Computed values

At the MACE-MPA-0 (machine-learned potential) level, La2TaPO8 (space group Cm) shows a wavenumber of the lowest-lying optical phonon at the Brillouin zone centre (negative if imaginary) of -543.7 cm⁻¹.
According to PBE+D3(BJ), cadmium chloride (space group R-3m) (+4.5% [0001]/[1-100] shear strain) has a wavenumber of the lowest-lying optical phonon at the Brillouin zone centre (negative if imaginary) of 123.6 cm⁻¹.
At the SevenNet-l3i5 (machine-learned potential) level, As2TaNb3Ge4Sb2 (space group I4mm) shows a wavenumber of the lowest-lying optical phonon at the Brillouin zone centre (negative if imaginary) of 51.15 cm⁻¹.
According to DFT-PBE, In3GaSb4 (space group P-43m) (remark: doubtful) has a wavenumber of the lowest-lying optical phonon at the Brillouin zone centre (negative if imaginary) of 38.47 cm⁻¹.
At the DFT-PBEsol level, elpasolite CLYC (space group Fm-3m) (uniaxial [110] strain of -1%) shows a wavenumber of the lowest-lying optical phonon at the Brillouin zone centre (negative if imaginary) of 40.99 cm⁻¹, an average high-frequency dielectric constant of 3.078 and an orientationally averaged refractive index in the long-wavelength limit of 1.754. When unstrained Cs2LiYCl6 (Fm-3m) is measured, the refractive index is 1.81 (at 305 nm).
At the MACE-MPA-0+D3(BJ) (machine-learned potential) level, LaY2ScO6 (space group Cm) shows a wavenumber of the lowest-lying optical phonon at the Brillouin zone centre (negative if imaginary) of -34.76 cm⁻¹.
At the PET-OMAD-S (machine-learned potential) level, W2TeO9 (space group Cmmm) shows a wavenumber of the lowest-lying optical phonon at the Brillouin zone centre (negative if imaginary) of -236.7 cm⁻¹.
At the DFT-PBE level, cubic double perovskite Sr2ZnMoO6 (at a pressure of 5 GPa) shows a wavenumber of the lowest-lying optical phonon at the Brillouin zone centre (negative if imaginary) of -147.1 cm⁻¹.
At the DFT-PBE level, HfSiC2 (space group R3m) shows a wavenumber of the lowest-lying optical phonon at the Brillouin zone centre (negative if imaginary) of 130.3 cm⁻¹.
According to DFT-PBEsol, Ga3AlP4 (space group P3m1) (-1% uniaxial strain along [0001]) has a wavenumber of the lowest-lying optical phonon at the Brillouin zone centre (negative if imaginary) of 60.95 cm⁻¹, an average high-frequency dielectric constant of 9.890 and an orientationally averaged refractive index in the long-wavelength limit of 3.145.
At the DFT-PBEsol level, tetragonal palladium oxide shows a wavenumber of the lowest-lying optical phonon at the Brillouin zone centre (negative if imaginary) of 157.0 cm⁻¹.
According to DFT-r2SCAN, yttrium orthoaluminate (space group I4/mcm) has a wavenumber of the lowest-lying optical phonon at the Brillouin zone centre (negative if imaginary) of -169.4 cm⁻¹.
According to MACE-MPA-0 (machine-learned potential), Ba3PbTa2O9 (space group P-3m1) has a wavenumber of the lowest-lying optical phonon at the Brillouin zone centre (negative if imaginary) of -101.1 cm⁻¹.
According to PET-OMAD-S (machine-learned potential), Ru4GeSi3 (space group R3) (biaxially strained by -1% in the (0001) plane) has a wavenumber of the lowest-lying optical phonon at the Brillouin zone centre (negative if imaginary) of 131.8 cm⁻¹.
According to SevenNet-l3i5 (machine-learned potential), CaBi2SnO6 (space group R-3) has a wavenumber of the lowest-lying optical phonon at the Brillouin zone centre (negative if imaginary) of 93.66 cm⁻¹.
According to SevenNet-l3i5 (machine-learned potential), Ge2ZrTiO6 (space group I4mm) has a wavenumber of the lowest-lying optical phonon at the Brillouin zone centre (negative if imaginary) of -163.5 cm⁻¹.
According to MACE-MPA-0 (machine-learned potential), NaFe2S4 (space group P2/m) has a wavenumber of the lowest-lying optical phonon at the Brillouin zone centre (negative if imaginary) of -104.1 cm⁻¹.
At the DFT-PBE level, NaAgClBr (space group R3m) shows a wavenumber of the lowest-lying optical phonon at the Brillouin zone centre (negative if imaginary) of 56.41 cm⁻¹.
At the DFT-PBE level, RbPb2PBr2 (space group P-6m2) (-2% biaxial strain in the (0001) plane) shows a wavenumber of the lowest-lying optical phonon at the Brillouin zone centre (negative if imaginary) of 37.44 cm⁻¹.
At the DFT-r2SCAN level, rock-salt lanthanum antimonide (space group Fm-3m) (biaxially strained by +0.5% in the (001) plane) shows a wavenumber of the lowest-lying optical phonon at the Brillouin zone centre (negative if imaginary) of 112.5 cm⁻¹.
At the MACE-MPA-0+D3(BJ) (machine-learned potential) level, wurtzite zinc oxide (space group P6_3mc) shows a wavenumber of the lowest-lying optical phonon at the Brillouin zone centre (negative if imaginary) of 91.22 cm⁻¹.
At the optB86b-vdW level, hexagonal-diamond germanium (biaxially strained by -1.6% in the (10-10) plane) (remark: doubtful: the k-mesh, or the interpolation on it, may be too coarse) shows a wavenumber of the lowest-lying optical phonon at the Brillouin zone centre (negative if imaginary) of 41.97 cm⁻¹.
At the GFN1-xTB (tight binding) level, SnGe (space group P6_3mc) (uniaxial [0001] strain of +2.4%) shows a wavenumber of the lowest-lying optical phonon at the Brillouin zone centre (negative if imaginary) of 32.25 cm⁻¹.
According to PET-OMat-S (machine-learned potential), Mg2Pb (space group Fm-3m) (+2% uniaxial strain along [110]) has a wavenumber of the lowest-lying optical phonon at the Brillouin zone centre (negative if imaginary) of 153.4 cm⁻¹.
According to DFT-PBE, SrMgS2 (space group R-3m) (uniaxial [11-20] strain of +1%) has a wavenumber of the lowest-lying optical phonon at the Brillouin zone centre (negative if imaginary) of 125.0 cm⁻¹.
According to MACE-MPA-0 (machine-learned potential), TiNb3Li4 (space group Im-3m) (biaxially strained by -1% in the (111) plane) has a wavenumber of the lowest-lying optical phonon at the Brillouin zone centre (negative if imaginary) of 29.23 cm⁻¹.
At the DFT-PBE level, Ba3ZrSn2O9 (space group P4/mmm) (biaxially strained by +1.2% in the (001) plane) shows a wavenumber of the lowest-lying optical phonon at the Brillouin zone centre (negative if imaginary) of 66.53 cm⁻¹, an average high-frequency dielectric constant of 4.918 and an orientationally averaged refractive index in the long-wavelength limit of 2.218.
At the GFN1-xTB (tight binding) level, Ge3Si5 (space group Cmm2) (uniaxial [010] strain of +0.8%) shows a wavenumber of the lowest-lying optical phonon at the Brillouin zone centre (negative if imaginary) of 73.95 cm⁻¹.
At the bond-order (force field) level, CdZnTe2 (space group R3m) (at a pressure of 0.5 GPa) shows a wavenumber of the lowest-lying optical phonon at the Brillouin zone centre (negative if imaginary) of 62.31 cm⁻¹.
At the AM05 level, aluminum phosphate (space group I-4) shows a wavenumber of the lowest-lying optical phonon at the Brillouin zone centre (negative if imaginary) of 139.3 cm⁻¹.
At the DFT-PBEsol level, wurtzite indium arsenide shows a wavenumber of the lowest-lying optical phonon at the Brillouin zone centre (negative if imaginary) of 38.20 cm⁻¹.
According to PET-OMat-S (machine-learned potential), hexagonal close-packed silver has a wavenumber of the lowest-lying optical phonon at the Brillouin zone centre (negative if imaginary) of 66.90 cm⁻¹.